* Ba$_{2}$SrTeO$_{6}$ (R$\bar{3}$, No. 148), La atom occupying a Sr lattice site (La$_\text{Sr}$), growth conditions most conducive to defect formation: r2SCAN with HSE06 band edges midgap formation energy -0.42 eV
* wolframite-type MgMoO$_{4}$, F atom occupying an O lattice site (F$_\text{O}$), 4g site at (0.28, 0.39, 0.06): r2SCAN with HSE06 band edges (remark: further charges may be stable) unpaired electron count at charge +1 0.00, unpaired electron count at charge 0 1